Simulation summary

With PBEsol+DMFT, we obtain for a neutral Al-on-Ti antisite in TiCrAl6 (space group P4/mmm) (32-atom cell) a largest lasting magnetic moment of any d shell in the paramagnetic regime of 1.673 Bohr magnetons and a maximum instantaneous local moment of a d shell of 2.497 Bohr magnetons. Calculations on the (11-20) facet of rhombohedral Co$_{3}$Zn (space group R-3m) (6.3 Å thick layer) with SevenNet-l3i5 (machine-learned potential) yield a specific surface energy of 2.2 J/m2. Calculations on a neutral As vacancy (4-fold site) in NaBe4As3 (space group R-3m) (32-atom cell) with HSE06 yield a calculated largest energy gap near the Fermi level of 0.582 eV and a calculated E$_{gap}$ (HOMO-LUMO) of 0.000 eV. With SevenNet-l3i5 (machine-learned potential), we obtain for Pt4AlGa (space group Pmc21) an incompressibility of 195 GPa. With LDA, we obtain for Au4Ag2Sn3 (space group C2/m) a DOS within ~0.4 eV of E$_{F}$ of 0.321 states/eV per atom. With PBEsol, we obtain for the (101) facet of tetragonal Ta$_{5}$Nb$_{4}$Ru (space group P4/mmm) (9.5 Å thick layer) a workfunction of 3.7 eV. Calculations on orthorhombic VO$_{2}$ (space group Cmcm) with optB88-vdW yield a DOS within ~0.4 eV of E$_{F}$ of 0.459 states/eV per atom, a spin polarisation near the Fermi level of 94.85 % and a largest local spin magnetic moment μ$_{spin}$ of 1.649 Bohr magnetons. With r2SCAN, we obtain for NiSiO3 (space group C2/c) (remark: doubtful) an electron effective mass m* of 8.37 m_0.